Computed values

| crystal | space group | method | result |
|---|---|---|---|
| trigonal InBP2 | P3m1, #156 | PBEsol | elastic constant C33 260.0 GPa; elastic constant C44 40.27 GPa; Poisson's ratio (Hill average) 0.290; Vickers hardness (empirical estimate) 6.468 GPa; longitudinal speed of sound in a polycrystal 5.743 km/s; transverse speed of sound in a polycrystal 3.122 km/s |
| tetragonal ZnNaAs | P4/nmm, #129 | PBEsol | elastic constant C33 67.88 GPa; elastic constant C44 21.52 GPa; Poisson's ratio (Hill average) 0.267; longitudinal speed of sound in a polycrystal 4.046 km/s; transverse speed of sound in a polycrystal 2.282 km/s; elastic Debye temperature 278.6 K |
| MgCdSe2 | R3m | PBEsol | elastic constant C33 77.49 GPa; elastic constant C44 13.02 GPa; Poisson's ratio (Hill average) 0.362; longitudinal speed of sound in a polycrystal 3.944 km/s; transverse speed of sound in a polycrystal 1.832 km/s; elastic Debye temperature 204.3 K |
| tetragonal calcium selenate | I41/a, #88 | PBEsol | elastic constant C33 119.2 GPa; elastic constant C44 38.41 GPa; Poisson's ratio (Hill average) 0.293; longitudinal speed of sound in a polycrystal 5.834 km/s; transverse speed of sound in a polycrystal 3.154 km/s; elastic Debye temperature 453.6 K |
| hexagonal SnKSb | P63mc, #186 | PBEsol | elastic constant C33 31.61 GPa; elastic constant C44 13.54 GPa; Poisson's ratio (Hill average) 0.257; longitudinal speed of sound in a polycrystal 3.080 km/s; transverse speed of sound in a polycrystal 1.762 km/s; elastic Debye temperature 176.8 K |
| tetragonal NbHfN | P4/nmm, #129 | PBEsol | elastic constant C33 417.2 GPa; elastic constant C44 106.0 GPa; Drude plasma energy (mean over directions) 4.766 eV; Drude plasma energy (in the basal plane) 5.142 eV; Drude plasma energy (along c) 3.905 eV; resistivity times mean free path, ρλ (mean over directions) 12.31 10⁻¹⁶ Ω m² |
| hexagonal ordered Hf0.25Zr0.75N | P-6m2, #187 | r2SCAN | elastic constant C33 555.9 GPa; elastic constant C44 122.0 GPa; Poisson's ratio (Hill average) 0.245; longitudinal speed of sound in a polycrystal 7.362 km/s; transverse speed of sound in a polycrystal 4.276 km/s; elastic Debye temperature 618.0 K |
| tetragonal Co2CaGe2 | I4/mmm, #139 | PBEsol | elastic constant C33 163.2 GPa; elastic constant C44 70.64 GPa; Poisson's ratio (Hill average) 0.244; longitudinal speed of sound in a polycrystal 5.550 km/s; transverse speed of sound in a polycrystal 3.230 km/s; elastic Debye temperature 426.4 K |